Formula	Space group	Theory	Remark	E_form [eV/atom]
Cr₆Ti₇	R-3m	SevenNet-l3i5 (machine-learned potential)	-	-0.08
Pd6Cu2B	Fm-3m	MACE-MPA-0 (machine-learned potential)	-	-0.17
Cu₂BaSiTe₄	I222	PET-OMat-S (machine-learned potential)	-	-0.47
MnMg₆As₂	P3	MACE-MPA-0 (machine-learned potential)	-	-0.15
HgCaBaP₂	Cmc2₁	PBEsol+D3	doubtful: it includes the strain energy of another functional's geometry	-1.00
AuAgCu2In	R3m	r2SCAN meta-GGA	-	0.12
ordered In₀.₈Al₀.₂P₀.₆Sb₀.₄	Imm2	DFT (PBEsol)	-	-0.15
Sr₂HgPBi	P2₁/m	r2SCAN meta-GGA	-	-0.92